Within PBEsol on r2SCAN geometries, the intrinsic I_1 fault on the (0001) plane in hexagonal InN [P6_3mc] (2% biaxial tensile strain in the plane) is found to have an electron potential-energy step across the fault, towards the cation face of -0.118 eV.
Within PBEsol on r2SCAN geometries, the (2,3) stacking fault on (0001) in hexagonal SiC [P6_3mc] (6H polytype, Zhdanov notation read towards the Si face) is found to have an electron potential-energy step across the fault, towards the cation face of 0.043 eV.
The intrinsic stacking fault (ISF) on (111) in cubic CdTe [F-43m] was studied in HSE06 on r2SCAN geometries, where its electron potential-energy step across the fault, towards the cation face equals 0.016 eV.
The intrinsic stacking fault (ISF) on (111) in cubic GaAs [F-43m] (3% compressive strain normal to the plane, including the work done against the constant normal stress) was studied in LDA on r2SCAN geometries, where its electron potential-energy step across the fault, towards the cation face equals -0.008 eV.